{"formula": "non-crystalline SiC hydrogenated to 42 at.% H (cell formula Si₄₀C₄₄H₆₀)", "case": "reaction Si-C + H2 → Si-H + H-C of one molecule with one Si-C bond, at one 1.97 Å bond picked for a low transition state, with the attacked Si bonded to 3 C and 1 Si, and the leaving C to 2 H and 2 Si at angles of 103°, 110° and 130° to the bond", "xc": "r2SCAN+rVV10", "remark": "the glass is a bond-switching model; other bonds change too", "ZPE correction to the TS energy (relative to the gas-phase molecule and the empty glass) [eV]": 0.12}
{"formula": "a-InGaZnO₄ (cooling rate 270 K/ps)", "case": "In atom (neighbours O at 2.02, 2.03, 2.08 and 2.12 Å; nearest metal Zn at 3.18 Å; 5.23 Å from the defect) at an O vacancy (charge +1; the missing O was bonded to 2 In and 1 Ga; nearest metals Ga at 1.8 Å, In at 2.0 Å, In at 2.5 Å, Ga at 3.5 Å and In at 3.5 Å)", "xc": "LAK on r2SCAN geometries", "remark": "a learned potential made the glass; this form is never the stable one in HSE06", "local s spin magnetization inside the PAW sphere [electrons]": 0.002, "p spin population ρp inside the atom's PAW sphere [electrons]": 0.002, "local d spin magnetization in the PAW sphere [electrons]": 0.001}
{"formula": "wurtzite GaN", "sg": "P63mc", "case": "B on Ga's site next to interstitial N, charge +1, spin 1, about Cs symmetry, nucleus: N with 1 N at 1.27 Å, 1 B at 1.61 Å and 1 Ga at 2.12 Å, part of the defect and with the most spin", "xc": "HSE06", "¹⁴N principal hyperfine coupling constant (smallest in magnitude) [MHz]": -5.98, "intermediate-magnitude principal value of the ¹⁴N hyperfine tensor [MHz]": 14.1, "principal ¹⁴N hyperfine coupling constant of largest magnitude [MHz]": 45.6, "core-polarization correction to the ¹⁴N Fermi-contact hyperfine coupling [MHz]": -23.0}
{"formula": "amorphous In-Ga-Zn-O (In:Ga:Zn = 10:1:1)", "case": "O atom (bonded to 4 In; 3.74 Å from the defect) at interstitial H (charge -1; as a hydroxyl; nearest metals In at 2.4 Å, In at 2.5 Å, In at 2.5 Å, In at 2.6 Å and In at 3.1 Å)", "xc": "r²SCAN", "remark": "not checked against measurements; a learned potential made the glass; it may ionize in a larger cell; metals trap two of the electrons, and in HSE06 such forms are almost never as stable as charge +1; includes a lasting rearrangement of the glass; without the cell's charged background, about 0.2 eV higher per unit of positive charge; with the core hole its sign may differ", "initial-state oxygen 1s core-electron binding energy minus its mean value in the film without defects [eV]": -0.18, "initial-state chemical shift of the O 1s XPS binding energy from the same atom's defect-free value [eV]": 0.14}
{"formula": "Pd3P", "sg": "Pnma", "xc": "rev-vdW-DF2", "remark": "not checked against measurements; counts from a falsely ferromagnetic state of an element", "enthalpy of formation (from solid Pd and black phosphorus) [eV/atom]": -0.47}
{"formula": "a-Al₂O₃ slab with 7.2 surface OH per nm²", "case": "reaction O-[C3H9Si]* + MoF6 → O-MoF5* + [C3H9Si]F at a full inhibitor layer of (dimethylamino)trimethylsilane (bound by SiMe3(NMe2) + H* → SiC3H9* + C2H7N; 2.7 per nm²), 1.11 nm² supercell", "xc": "r2SCAN+rVV10", "remark": "one patch of a glass that a learned potential made; the slab has a lower form", "transition-state Si–F distance (reacting atoms) [angstrom]": 2.03, "transition-state Mo–O distance (reacting atoms) [angstrom]": 1.95, "transition-state Si–O distance (reacting atoms) [angstrom]": 1.93, "transition-state Mo–F distance (reacting atoms) [angstrom]": 2.04}
{"formula": "Al", "sg": "Fm-3m, no. 225", "case": "freestanding 0.92-nm-thick (111)-oriented thin film, number of atomic layers: 4, T: 300 K, transport axis: [1-21]", "xc": "PBEsol on rescaled r2SCAN geometries", "remark": "not checked against measurements", "width-normalized ballistic conductance at ΔEF = -0.2 eV [G₀/nm]": 15.6, "width-normalized ballistic conductance at ΔEF = -0.1 eV [G₀/nm]": 16.2, "width-normalized ballistic conductance at ΔEF = +0.1 eV [G₀/nm]": 16.7, "width-normalized ballistic conductance at ΔEF = +0.2 eV [G₀/nm]": 17.1}
{"formula": "Si(100)-(2×1), with one F on each dimer atom", "case": "one impact of a neutral 15 eV Ar atom, incident along the normal, aimed at a point 0.1 Å from the highest Si atom, on a line that passes 0.59 Å from F 1.5 Å above the top and 0.10 Å from Si at the top, slab at 0 K, depths below the host's highest atom, negative above it", "xc": "r2SCAN molecular dynamics", "remark": "one trajectory, not a mean", "potential energy gained by the system at time 328.4 fs [eV]": 6.83}
{"formula": "the reaction CO* → C* + O* on Al/Sc-terminated Al3Sc(111)", "xc": "rev-vdW-DF2", "remark": "this method missed its lab check; no saddle, as the path falls straight to the products", "energy of the highest point on the proposed path relative to the adsorbed reactant [eV]": 0.49, "Ea,app along the proposed path (gas-phase reactant as reference) [eV]": -0.68}
{"formula": "WF6 adsorbed on bare Ru(0001)", "case": "coverage 0.99 per nm², intact", "xc": "r2SCAN+rVV10", "net Bader charge of the adsorbate [e]": -1.10, "adsorption-induced work function change [eV]": 0.90}
{"formula": "polar orthorhombic (Pca21) ZrO2 with N on 1.56% of the anion sites and F on 1.56% of the anion sites", "case": "fully relaxed Zr₃₂O₆₂NF supercell", "xc": "r²SCAN", "remark": "not checked against measurements", "mean electronic dielectric constant": 5.05}
{"formula": "amorphous HfO2 with 6.7 OH per nm²", "case": "surface O atom (bonded to H and 3 Hf; 2.5 Å below the adsorbate-free surface's top heavy atom) beside reacted MeSO3H (split into CH3O3S (on Hf) and H (on O)), coverage 0.84 per nm²", "xc": "r2SCAN on r2SCAN+rVV10 geometries", "remark": "one small patch, and a learned potential made the glass; other products may be lower", "ground-state Bader charge of O [e]": -1.36, "O Bader charge (core-hole state, incl. hole charge) [e]": -1.00}
{"formula": "a free-standing (110) film of 6 cation layers cut from tetragonal (P42/nmc) Hf0.5Zr0.5O2", "case": "indexed on a 3.6 × 3.6 × 5.2 Å cell, Hf and Zr in alternate planes, with 1 × (O replaced by NH) on each face per 26 Å² cell", "xc": "r2SCAN+rVV10", "remark": "not checked against measurements; it may have no barrier to the lower form; only metastable", "surface energy γ (mean of both faces, relative to the crystal and free NH3 and H2O at 0 K) [J/m^2]": 2.73, "excess energy over the bulk monoclinic (P21/c) polymorph and free NH₃ and H₂O molecules at 0 K [meV per cation]": 839.8, "reaction energy relative to the bare film per O replaced by NH, with NH₃ consumed and H₂O released (negative if favorable) [eV]": 0.880, "relative energy (vs. this slab's lowest-energy structure found) [meV per cation]": 139}
{"formula": "pristine Rh(111)", "case": "Cl atom (bonded to 3 Rh of the surface; one of 4 alike) of reacted GeCl4 (split into Ge (on Rh) and 4 × Cl (on Rh)), areal coverage of 1.01 per square nanometer", "xc": "RPBE ΔSCF on r2SCAN+rVV10 geometries", "remark": "not checked against measurements; other products may be lower", "Cl 2p3/2 XPS chemical shift referenced to Cl bonded to Ge in the free GeCl₄ molecule after addition of the adsorbate-free surface's work function [eV]": -2.77}
{"formula": "TiAl", "sg": "P4/mmm, no. 123", "case": "isolated [110] nanowire with a diameter of 0.47 nm, made, indices of the four-atom cell, 3 atoms per repeat, as Al2Ti", "xc": "PBEsol on rescaled r2SCAN geometries", "remark": "this method missed its lab check on elements' work functions; the relaxation wasn't fully converged", "workfunction ϕ [eV]": 3.85}
{"formula": "HfAl", "sg": "Cmcm, no. 63", "case": "hafnium-on-aluminum-site plus aluminum monovacancy pair", "xc": "RPBE", "remark": "not checked against measurements", "binding energy (positive = bound) for Al vacancy and Hf on Al's site [eV]": 0.22}
{"formula": "amorphous In-Ga-Zn-O (In:Ga:Zn = 1:3:2)", "case": "In atom (bonded to 5 O; 3.40 Å from the defect) at an O vacancy holding two H (charge 0; as two H on metals; the missing O was bonded to 2 In, 1 Ga and 1 Zn; nearest metals In at 1.6 Å, Ga at 1.8 Å, Zn at 2.7 Å, In at 3.3 Å and Ga at 3.8 Å)", "xc": "r²SCAN", "remark": "not checked against measurements; a learned potential made the glass; the structure isn't a minimum in HSE06; includes a lasting rearrangement of the glass; with the core hole its sign may differ", "initial-state indium 1s core-electron binding energy minus its mean value in the film without defects [eV]": 0.02, "initial-state chemical shift of the In 1s XPS binding energy from the same atom's defect-free value [eV]": 0.07}
{"formula": "wurtzite AlN with silicon substituted on 6.25% of cation sites and a compensating cation-vacancy concentration of 2.08% of cation sites", "case": "(0001) film, 0% epitaxial strain, one Al₄₄Si₃N₄₈ SQS supercell, single-domain state", "xc": "r2SCAN+rVV10", "remark": "this method missed its lab check", "piezoelectric modulus d33,f of a laterally clamped film along the surface normal [pm/V]": 4.04}
{"formula": "Al(CH3)3 on Ge(111) with every top-layer Ge atom capped by one Cl", "case": "undissociated, 0.80 molecules/nm²", "xc": "HSE06-D3//r2SCAN+rVV10", "remark": "not checked against measurements", "adsorption energy referenced to half a gas-phase Al2Me6 dimer [eV]": 0.12}
{"formula": "amorphous In-Ga-Zn-O (In:Ga:Zn = 2:1:1)", "case": "O atom (bonded to 3 In at 2.07 to 2.12 Å), undefected host, quenched structure no. 4", "xc": "LAK on r2SCAN geometries", "remark": "such values missed their lab check; a learned potential made the glass", "¹⁷O NMR quadrupolar coupling parameter C_Q [MHz]": -3.52}
{"formula": "dissociative electron attachment to gas-phase Al(OSiH₃) giving SiH₃O⁻ and Al", "xc": "CCSD(T)//ωB97X-D3(BJ)", "remark": "not checked against measurements", "0 K thermochemical limit for the reaction [eV]": 2.73}
{"formula": "the reaction CH* + O* → OH* + C* on Ni(111)", "xc": "harmonic transition-state theory on r2SCAN+rVV10//rev-vdW-DF2", "remark": "the same calculation in rev-vdW-DF2 missed its lab check on barriers", "log10(kf/s⁻¹) at 200 °C, per site at unit coverages": -4.6, "log10(kf/s⁻¹) at 300 °C, per site at unit coverages": -1.4, "log10(kf/s⁻¹) at 400 °C, per site at unit coverages": 0.8, "log10 of the reverse rate coefficient in s⁻¹ per surface site at 300 °C, for unit coverages of the reacting species": 2.5}
{"formula": "P-doped amorphous SiO2 (PSG) with eight Si atoms for every P atom (simulation cell Si₃₂P₄O₇₄)", "case": "one HF molecule, passing through a ring of 7 Si, 2 P and 9 O at one periodic cell's bottleneck, centred 2.3 Å from the nearest atom of the undisturbed structure, closest contact 1.70 Å between H of the gas and O of the glass", "xc": "rev-vdW-DF2 on r2SCAN+rVV10 geometries", "remark": "not checked against measurements; the glass is a bond-switching model", "permeation barrier (highest point on the lowest-barrier path through the glass, relative to the free gas) [eV]": -0.02, "activation energy for diffusion, from the most stable site to the top of the easiest path through the glass [eV]": 0.56}
{"formula": "CoAl", "sg": "Pm-3m, no. 221", "case": "isolated [110] nanowire with a diameter of 0.66 nm, made, 12 atoms per unit cell, composition Al₆Co₆", "xc": "RPBE on rescaled PBEsol geometries", "DOS at EF [states/(eV atom)]": 0.652}
{"formula": "amorphous Si3N4 with 4.3 NH2 and 4.3 NH per nm²", "case": "C atom (in C9H10O2Ru; bonded to 3 H and C) of reacted RuCpEt(CO)2 (inserted into a surface Si-N bond), coverage 0.86 per nm²", "xc": "HSE06 ΔSCF on r2SCAN+rVV10 geometries", "remark": "its lab check passed, but had no case like this; one small patch, and a learned potential made the glass; the surface is metastable, as it has a lower form; other products may be lower", "C 1s XPS binding energy referred to the vacuum level of the surface before adsorption and calibrated to a single measured peak [eV]": 288.25}
{"formula": "monoclinic (P21/c) HfO₂ where La and Ce occupy 12.5% and 6.25% of the cation sites and compensating vacancies occupy 3.12% of the O sites", "case": "zero stress, one Hf₂₆La₄Ce₂O₆₂ special quasirandom structure (SQS)", "xc": "PBEsol", "remark": "not checked against measurements", "smallest pseudocubic lattice constant [angstrom]": 5.179, "intermediate edge length of the pseudocubic cell [angstrom]": 5.250, "longest cell edge in the pseudocubic setting [angstrom]": 5.350}
{"formula": "He–Sn pair (neutral atoms, isolated)", "case": "b = 0 trajectory on the lowest electronic state found, as a function of relative translational energy", "xc": "scalar-relativistic Hartree-Fock", "remark": "not checked against measurements", "r_min at 1 eV [angstrom]": 1.830, "r_min at 3 eV [angstrom]": 1.507, "r_min at 10 eV [angstrom]": 1.200, "r_min at 30 eV [angstrom]": 0.946, "r_min at 100 eV [angstrom]": 0.674, "r_min at 300 eV [angstrom]": 0.4565}
{"formula": "MgCp2 adsorbed on AlN(0001), with NH2 on three in four of the top Al atoms and NH3 on the rest", "case": "undissociated, 1.00 molecules/nm²", "xc": "r2SCAN+rVV10", "remark": "the slab has an unscreened polarization field", "slab deformation energy [eV]": 0.00, "deformation energy of the adsorbate [eV]": 0.01, "interaction term of the adsorption energy, with adsorbate and surface in their deformed geometries [eV]": -0.51, "dispersion component of the adsorption energy from the nonlocal correlation functional [eV]": -0.37}
{"formula": "La₃Tl₅", "sg": "Cmcm, no. 63", "case": "r2SCAN-optimized geometry with lattice parameters b < a < c", "xc": "PBEsol", "ballistic conductance per unit area across the (111) plane [×10¹⁵ S/m²]": 0.245}
{"formula": "polar orthorhombic (Pca21) HfO2 with La on 6.25% of the cation sites, Gd on 6.25% of the cation sites and compensating vacancies on 3.12% of the O sites", "case": "stress-free, one quasi-random Hf28La2Gd2O62 cell, uniform polarization reversal through the tetragonal structure", "xc": "LDA", "remark": "the same calculation in r2SCAN+rVV10 missed its lab check; includes an atom's hop to another site; real films switch at far lower fields", "intrinsic switching field from the maximum slope of the energy path, forward [MV/cm]": 7.2, "Ec,int from the path's maximum slope, backward direction [MV/cm]": 6.7}
{"formula": "amorphous In-Ga-Zn oxide (In:Ga:Zn = 2:2:1)", "case": "O atom (neighbours Ga at 1.80 Å (which has 4 O), Zn at 1.96 Å (4 O), In at 2.16 Å (6 O); H at 2.27 Å; 2.28 Å from the defect) at interstitial H (charge -1; as H on metal; nearest metals In at 1.8 Å, In at 2.0 Å, Ga at 2.8 Å, In at 3.1 Å and Zn at 3.2 Å)", "xc": "HSE06 on r2SCAN geometries", "remark": "such values missed their lab check; a learned potential made the glass; usually not the lowest form at this charge", "¹⁷O NMR quadrupolar coupling parameter C_Q [MHz]": 6.11, "EFG asymmetry parameter η": 0.37}
{"formula": "rutile TiO2 with 1 Mg for Ti and 2 Sb for Ti in 8 formula units", "case": "lowest arrangement found, stress-free, space group Imm2, the ideal rutile cell's axes a ≤ b, single domain at 0 K and fixed strain", "xc": "LDA", "remark": "the same calculation in r2SCAN+rVV10 missed its lab check; functionals disagree over twofold along one direction; the cell is polar, so this may be a frozen ferroelectric's response; undoped rutile TiO2 comes out much too soft", "directionally averaged static relative permittivity εr": 78.8, "static relative permittivity along the a axis": 102, "εb(0)": 102, "static k value in the c direction": 31.6}